First-principles data

HSE06 + spin-orbit coupling gives In5CuSe4S4 in P-42m a Seebeck coefficient S (undoped, DOS scattering, 900 K) of -686 uV/K. HSE06 + spin-orbit coupling gives MgAg2GeSe4 in I-4 a Seebeck coefficient S (undoped, DOS scattering, 900 K) of -847 uV/K. r2SCAN + spin-orbit coupling gives Pd3TlH in Pm-3m (remark: The undoped crystal's own electrons and holes change the coefficient by 10 μV/K or more up to 10²¹ per cm³ at 300 K, up to 10²¹ at 600 K and up to 10²¹ at 900 K, and the second set's often at heavier doping and lower temperature too. Those values hang on the overlap, and on giving electrons and holes the same relaxation time. r2SCAN can close a real gap. HSE06 gives these bands no gap) a Seebeck coefficient S (undoped, DOS scattering, 300 K) of 3 uV/K, a Seebeck coefficient S (undoped, DOS scattering, 600 K) of 7 uV/K and a Seebeck coefficient S (undoped, DOS scattering, 900 K) of 9 uV/K. r2SCAN + spin-orbit coupling predicts that GaCd2AgS4 in I-42m has a Seebeck coefficient S (undoped, DOS scattering, 900 K) of -764 uV/K. HSE06 + spin-orbit coupling predicts that thorium(IV) selenide in Pnma has a Seebeck coefficient S (undoped, DOS scattering, 600 K) of -86 uV/K and a Seebeck coefficient S (undoped, DOS scattering, 900 K) of -222 uV/K. HSE06 + spin-orbit coupling gives Sn2InBi3Se8 in C2/m a Seebeck coefficient S (undoped, DOS scattering, 300 K) of -205 uV/K, a Seebeck coefficient S (undoped, DOS scattering, 600 K) of -145 uV/K and a Seebeck coefficient S (undoped, DOS scattering, 900 K) of -114 uV/K. r2SCAN + spin-orbit coupling gives ScY2N3 in P-3m1 (remark: The undoped crystal's own electrons and holes change the coefficient by 10 μV/K or more up to 10¹⁹ per cm³ at 600 K and up to 10¹⁹ at 900 K, and the second set's often at heavier doping and lower temperature too. Those values, of which some even have their sign reversed, hang on the gap, and on giving electrons and holes the same relaxation time. r2SCAN usually makes a gap too narrow. HSE06 gives these bands a gap of 0.98 eV) a Seebeck coefficient S (undoped, DOS scattering, 300 K) of -405 uV/K, a Seebeck coefficient S (undoped, DOS scattering, 600 K) of -300 uV/K and a Seebeck coefficient S (undoped, DOS scattering, 900 K) of -234 uV/K. r2SCAN + spin-orbit coupling predicts that CrMnK3O8 in R3m (remark: The undoped crystal's own electrons and holes change the coefficient by 10 μV/K or more up to 10¹⁹ per cm³ at 900 K, and the second set's often at heavier doping and lower temperature too. Those values hang on the gap, and on giving electrons and holes the same relaxation time. r2SCAN usually makes a gap too narrow. HSE06 gives these bands a gap of 2.05 eV) has a Seebeck coefficient S (undoped, DOS scattering, 600 K) of 857 uV/K and a Seebeck coefficient S (undoped, DOS scattering, 900 K) of 570 uV/K. HSE06 + spin-orbit coupling gives tetragonal thallium monosulfide in I4/mcm a Seebeck coefficient S (undoped, DOS scattering, 600 K) of 150 uV/K and a Seebeck coefficient S (undoped, DOS scattering, 900 K) of 160 uV/K. r2SCAN + spin-orbit coupling predicts that Nb3B2 in P4/mbm (remark: The undoped crystal's own electrons and holes change the coefficient by 10 μV/K or more up to 10²¹ per cm³ at 300 K, up to 10²¹ at 600 K and up to 10²¹ at 900 K, and the second set's often at heavier doping and lower temperature too. Those values hang on the overlap, and on giving electrons and holes the same relaxation time. r2SCAN can close a real gap) has a Seebeck coefficient S (undoped, DOS scattering, 300 K) of -3 uV/K, a Seebeck coefficient S (undoped, DOS scattering, 600 K) of -2 uV/K and a Seebeck coefficient S (undoped, DOS scattering, 900 K) of 0 uV/K. r2SCAN + spin-orbit coupling gives Ag2MgO4 in I41/a (remark: The undoped crystal's own electrons and holes change the coefficient by 10 μV/K or more up to 10¹⁸ per cm³ at 900 K, and the second set's often at heavier doping and lower temperature too. Those values hang on the gap, and on giving electrons and holes the same relaxation time. r2SCAN usually makes a gap too narrow; The holes are so heavy that they may hop rather than move in bands, which the calculation assumes) a Seebeck coefficient S (undoped, DOS scattering, 900 K) of -745 uV/K. HSE06 + spin-orbit coupling gives BaAl2Si2 in Pnma a Seebeck coefficient S (undoped, DOS scattering, 300 K) of -21 uV/K, a Seebeck coefficient S (undoped, DOS scattering, 600 K) of -33 uV/K and a Seebeck coefficient S (undoped, DOS scattering, 900 K) of -40 uV/K. HSE06 + spin-orbit coupling predicts that LuHCl in R-3m has a Seebeck coefficient S (undoped, DOS scattering, 300 K) of 56 uV/K, a Seebeck coefficient S (undoped, DOS scattering, 600 K) of 101 uV/K and a Seebeck coefficient S (undoped, DOS scattering, 900 K) of 96 uV/K. r2SCAN + spin-orbit coupling predicts that orthorhombic strontium metaplumbate in Pnma (remark: The undoped crystal's own electrons and holes change the coefficient by 10 μV/K or more up to 10¹⁹ per cm³ at 900 K, and the second set's often at heavier doping and lower temperature too. Those values hang on the gap, and on giving electrons and holes the same relaxation time. r2SCAN usually makes a gap too narrow. HSE06 gives these bands a gap of 1.36 eV) has a Seebeck coefficient S (undoped, DOS scattering, 600 K) of -824 uV/K and a Seebeck coefficient S (undoped, DOS scattering, 900 K) of -563 uV/K. HSE06 + spin-orbit coupling gives SnSrS2 in Cm a Seebeck coefficient S (undoped, DOS scattering, 600 K) of 156 uV/K and a Seebeck coefficient S (undoped, DOS scattering, 900 K) of 78 uV/K. r2SCAN + spin-orbit coupling predicts that Ca2Zn2As3 in C2/m (remark: The undoped crystal's own electrons and holes change the coefficient by 10 μV/K or more up to 10¹⁸ per cm³ at 600 K and up to 10¹⁹ at 900 K, and the second set's often at heavier doping and lower temperature too. Those values hang on the gap, and on giving electrons and holes the same relaxation time. r2SCAN usually makes a gap too narrow. HSE06 gives these bands a gap of 0.80 eV) has a Seebeck coefficient S (undoped, DOS scattering, 300 K) of -364 uV/K, a Seebeck coefficient S (undoped, DOS scattering, 600 K) of -23 uV/K and a Seebeck coefficient S (undoped, DOS scattering, 900 K) of 78 uV/K.